First-principles data

With transition-state theory on ωB97M-V//r2SCAN+rVV10, we obtain for the reaction SiHCl3(g) + H* → SiHCl2* + HCl(g) (exchange with a surface group; the two bonds swap partners) at a surface Si atom on H-covered Si(001)-2×1 (2.36 nm² cell) (remark: not checked against measurements) a log10 of the rate in s⁻¹ per unoccupied site for gas-phase reactant at 1 Torr crossing the barrier at 400 °C of -11.4, a log10 of the rate in s⁻¹ per unoccupied site for gas-phase reactant at 1 Torr crossing the barrier at 600 °C of -8.2, a log10 of the rate in s⁻¹ per unoccupied site for gas-phase reactant at 1 Torr crossing the barrier at 800 °C of -6.2, a log10 of the rate in s⁻¹ per unoccupied site for gas-phase reactant at 1 Torr crossing the barrier at 1000 °C of -4.8, a log10 of the surface reaction rate constant in s⁻¹, starting from the adsorbed state, at 400 °C of -2.9 and a log10 of the surface reaction rate constant in s⁻¹, starting from the adsorbed state, at 600 °C of 0.7.
With transition-state theory on ωB97M-V//r2SCAN+rVV10, we obtain for the etch step (*O)2SiF2 + HF(g) → (*O)SiF3 + *OH (HF breaking the Si-O back bond) on α-quartz SiO2(0001) with 9.7 geminal silanols per nm² (1.44 nm² cell) (remark: r2SCAN+rVV10 missed its lab check on barriers; a higher saddle may lie on the way) a base-10 logarithm of the forward rate per unoccupied site in s⁻¹, from the gas at 1 Torr, 250 °C of -6.7, a base-10 logarithm of the forward rate per unoccupied site in s⁻¹, from the gas at 1 Torr, 600 °C of -3.1, a log10 of the surface reaction rate constant in s⁻¹ at 25 °C, from the adsorbed state of -13.5, a log10 of the surface reaction rate constant in s⁻¹ at 250 °C, from the adsorbed state of -2.5 and a log10 of the surface reaction rate constant in s⁻¹ at 600 °C, from the adsorbed state of 3.3.
With transition-state theory on rev-vdW-DF2//r2SCAN+rVV10, we obtain for the reaction H2(g) + Cl* → H* + HCl(g) (exchange with a surface group; the two bonds swap partners) at a surface Ge atom next to Ge on Si(001) surface with a 2×1 surface unit cell and Cl termination (2.36 nm² cell) (remark: not checked against measurements) a log10 of the rate in s⁻¹ per unoccupied site for gas-phase reactant at 1 Torr crossing the barrier at 400 °C of -8.8, a log10 of the rate in s⁻¹ per unoccupied site for gas-phase reactant at 1 Torr crossing the barrier at 600 °C of -5.8, a log10 of the rate in s⁻¹ per unoccupied site for gas-phase reactant at 1 Torr crossing the barrier at 800 °C of -3.9 and a log10 of the rate in s⁻¹ per unoccupied site for gas-phase reactant at 1 Torr crossing the barrier at 1000 °C of -2.6.
With transition-state theory on RPBE//r2SCAN+rVV10, we obtain for the reaction O-GaCl2* + H2O → O-GaCl(OH)* + HCl (co-reactant's ligand exchange; following O-H* + GaCl3 → O-GaCl2* + HCl; the grafted Ga is bonded to one O and one OH of the surface) on amorphous InGaZnO4 with 6.9 OH per nm² (1.16 nm² cell) (remark: r2SCAN+rVV10 missed its lab check on barriers; one patch of a glass that a learned potential made; the barrier may be largely the molecule's release from another site; the products lie above the transition state) a log10 of the gas-surface reaction rate per available site (s⁻¹) at a reactant partial pressure of 1 Torr and 100 °C of -6.8, a log10 of the gas-surface reaction rate per available site (s⁻¹) at a reactant partial pressure of 1 Torr and 200 °C of -4.9, a log10 of the gas-surface reaction rate per available site (s⁻¹) at a reactant partial pressure of 1 Torr and 300 °C of -3.7, a log10 of the gas-surface reaction rate per available site (s⁻¹) at a reactant partial pressure of 1 Torr and 400 °C of -2.7 and a base-10 logarithm of the forward reaction rate constant (s⁻¹) from the adsorbed complex at 100 °C of 2.3.
With transition-state theory on rev-vdW-DF2//r2SCAN+rVV10, we obtain for the etch step NF3(g) → F (on 1 Ge) + NF2 (near the surface, with no covalent bond to it) (NF3 breaking its N-F bond) on bare Ge(111), with adatoms and rest atoms (2×2) (1.66 nm² cell) (remark: not checked against measurements; the path was followed in a higher electronic state) a base-10 logarithm of the forward rate per unoccupied site in s⁻¹, from the gas at 1 Torr, 25 °C of 2.2, a base-10 logarithm of the forward rate per unoccupied site in s⁻¹, from the gas at 1 Torr, 250 °C of 2.5, a base-10 logarithm of the forward rate per unoccupied site in s⁻¹, from the gas at 1 Torr, 600 °C of 2.9, a log10 of the surface reaction rate constant in s⁻¹ at 25 °C, from the adsorbed state of 10.0 and a log10 of the surface reaction rate constant in s⁻¹ at 250 °C, from the adsorbed state of 11.0.